{"compound": "triclinic B2F8Mg", "space_group": "#1", "method": "r2SCAN, of the electrons alone, at long wavelengths", "double refraction": 0.009, "refraction index": 1.371}
{"compound": "monoclinic MgNa2O4Si", "space_group": "#7", "method": "DFT-r2SCAN", "clamped-ion permittivity ε∞ computed with the r2SCAN functional": 2.41}
{"compound": "tetragonal CuLaP2", "space_group": "#139", "method": "r2SCAN+rVV10", "lowest zone-centre optical mode frequency [cm⁻¹]": -210, "maximum zone-center phonon frequency without the nonanalytic correction [cm⁻¹]": 305}
{"compound": "rhombohedral CuMg2S4Sb", "space_group": "#160", "method": "r2SCAN+rVV10", "density [g/cm^3]": 3.96, "signed distance to the hull of all other phases (positive above) [meV per atom]": 90, "crystal binding energy relative to isolated atoms [eV atom⁻¹]": 3.78}
{"compound": "W2Sb3O9(BO3)", "space_group": "P1", "method": "DFT-r2SCAN", "formation enthalpy [eV atom⁻¹]": -1.94}
{"compound": "orthorhombic BrCrSe", "space_group": "#59", "method": "DFT-r2SCAN", "maximum eigenvalue of the hole effective-mass tensor [m_0]": 3.24, "splitting between the top two valence bands at the VBM [eV]": 0.25, "smallest splitting between the lowest and next conduction bands near the conduction band minimum [eV]": 0.00, "minimum splitting between the top two valence bands near the VBM [eV]": 0.14}
{"compound": "monoclinic KPbRbZn", "space_group": "#11", "method": "r2SCAN+rVV10", "formation enthalpy [eV atom⁻¹]": -0.19}
{"compound": "CaRuB", "space_group": "P4/nmm", "method": "DFT-r2SCAN", "density [g/cm^3]": 3.93, "crystal binding energy relative to isolated atoms [eV atom⁻¹]": 5.22, "DOS at the Fermi level [per eV per atom]": 0.552}
{"compound": "ScCo2Ge2", "space_group": "I4/mmm", "method": "DFT-r2SCAN", "fraction of incident solar radiation absorbed by a flat surface [%]": 46, "−ε′/ε″ (633 nm)": 0.02, "reflectivity R(λ = 633 nm) [%]": 46, "light transmittance τv of a layer of thickness 10 nm under daylight illumination [%]": 36, "reflectivity difference ΔR between polarisations at λ = 633 nm [points]": 26, "intermediate principal plasma energy normalized to the largest": 0.96}
{"compound": "orthorhombic Br2Pb2Se", "space_group": "#62", "method": "r2SCAN+rVV10", "magnetic moment per atom [μB/atom]": 0.00}
{"compound": "Ba2GeP2", "space_group": "P21/c", "method": "r2SCAN+rVV10", "density [g/cm^3]": 4.62, "signed distance to the hull of all other phases (positive above) [meV per atom]": -33, "crystal binding energy relative to isolated atoms [eV atom⁻¹]": 4.19}
{"compound": "cubic AsRhSe", "space_group": "#198", "method": "DFT-r2SCAN", "density [g/cm^3]": 8.02, "signed distance to the hull of all other phases (positive above) [meV per atom]": 10, "crystal binding energy relative to isolated atoms [eV atom⁻¹]": 4.28, "expt.": "AsRhSe (pyrite type, Pa-3): density 8.16 g/cm³ (298 K, X-ray density)"}
{"compound": "trigonal BaS3Zr2", "space_group": "#164", "method": "r2SCAN+rVV10", "hyperbolic window width ΔE [eV]": 0.20, "C* value in CIELAB colour space": 25, "perceptual lightness L*": 83, "a*": -8, "CIE 1976 colour parameter b*": 23, "smallest eigenvalue of the plasma frequency tensor [eV]": 3.46}
{"compound": "tetragonal Co2P2Rb", "space_group": "#139", "method": "DFT-r2SCAN", "intrinsic resistivity at 300 K [μΩ·cm]": 18.3}
{"compound": "orthorhombic CaO6PbTi2", "space_group": "#38", "method": "r2SCAN+rVV10", "volume [Å³ per atom]": 12.4}
{"compound": "CsWO2F3", "space_group": "Imma", "method": "r2SCAN, of the electrons alone, at long wavelengths", "refraction index": 1.560, "double refraction": 0.107}